First-principles data

| formula | symmetry | theory | calculated least direct gap [eV] |
|---|---|---|---|
| EuH4B2O2 | P1 | r²SCAN | 1.60 |